Cd2Zn2Hg2S5Te in P1 by LDA → harmonic average of the effective mass of holes over crystal directions 0.196 m₀
Tl₂RuCl₂Br₄(001) surface in C2/m, No. 12, 11.6 Å film by r²SCAN → largest atomic spin magnetic moment 1.414 μ_B
Hf₄SnSe₉Te in Cm, No. 8, nanosheet, 2 layers by HSE06+D3 → average nearest-neighbor distance 2.667 Å, vertical distance between the top and bottom atoms 9.979 Å, avg. interlayer spacing 6.478 Å
Ga8Al4As2BiSb9 in Pm, close pair by CAM-B3LYP+SOC (remark: doubtful: it includes the strain energy of another functional's geometry) → pair association energy (negative favors association) 0.007 eV
Ba₅BiAs₂ in I4/mcm, No. 140, neutral Vac_Bi, 32-atom cell by SCAN+rVV10 (remark: doubtful: the average over energy may be far from the value at the Fermi level itself, and can even change the other way) → N(E) within ~0.4 eV of E_F 0.556 states/eV per atom
Mg₄Ir₂GeSi(112̄0) surface in P6̄m2, No. 187, 4.2 Å film by r²SCAN → N(E) within ~0.2 eV of E_F 0.660 states/eV per atom
W7Mo in R-3m, Ta substituting for Mo, 1 in 4 by r²SCAN (remark: doubtful) → substitution energy -0.58 eV
Sc4HfAl2 in R-3m by HSE06 (remark: doubtful: it includes the strain energy of another functional's geometry) → E_f -0.26 eV per atom
La6BiAs3Te2 in P-1, neutral As vacancy (site 1 of 2), 36-atom cell by PBEsol → N(E) within ~0.4 eV of E_F 0.468 states/eV per atom
B₅P₂As₂Sb in R3m, No. 160, neutral Hᵢ, 30-atom cell, from the pure elements by r²SCAN → E_f 1.70 eV
BaMoF₆ in R3̄m, No. 166 by r²SCAN → E_f -3.31 eV per atom
SrHfP₂(112̄0) surface in R3m, No. 160, 11.5 Å film by HISS → theoretical lowest direct bandgap 0.827 eV
Ti₂Co₃Ir in R3̄m, No. 166 by MACE-MPA-0 (machine-learned potential) → bulk elastic modulus 212 GPa
La₂YIrO₇ in Ama2, No. 40 by SevenNet-0 (machine-learned potential) (remark: doubtful: the cell and its end members may not have kept one structure) → ΔH_mix relative to La₃IrO₇ (Cmcm) and Y₃IrO₇ (Cmcm) -8.063 meV per atom
AgPS in Pnma, No. 62, Bi_S, 1 in 8 by PBEsol → N(E) within ~0.4 eV of E_F 0.126 states/eV per atom
calcium carbide in P4₂/mnm, No. 136 by r2SCAN0 → theoretical band-gap energy 4.17 eV
SrMg6Al2 in P4/mmm, neutral Al vacancy, 72-atom cell, from the pure elements by r²SCAN → E_f 0.71 eV
MgIn2Ga in I-4m2 by r²SCAN → a-axis lattice constant 4.419 Å, c 9.124 Å, density ρ 6.032 g/cc, average nearest-neighbor distance 3.125 Å, shortest interatomic distance d_min 3.125 Å
Co₅NiGa₆, (010) slab, about 12 Å thick ({110} on the underlying cubic axes) by PBEsol → total magnetic moment per atom 0.00 μ_B/atom
FePdNi₄ in C2/m, No. 12 by PBEsol → lowest ω_opt(Γ) (< 0 if imaginary) 158.0 1/cm
EuIr₂Si₂ in I4/mmm, No. 139 by HSE06 → total magnetic moment per atom 1.40 μ_B/atom
La₃Al₂Sn₂(010) surface in Immm, No. 71, 6.8 Å film by HSE06 (remark: doubtful: it includes the strain energy of another functional's geometry) → surface energy γ 1.17 J/m²
Ta₃WCu₄Al₄ in Cm, No. 8, Nb_Ta (next to 7 Al, 5 Cu, 1 Ta and 3 W), 1 in 9 by HSE06 → substitution energy -0.07 eV
IrCoPbO₆ in P312, No. 149 by PBEsol+U → N(E) within ~0.4 eV of E_F 0.576 states/eV per atom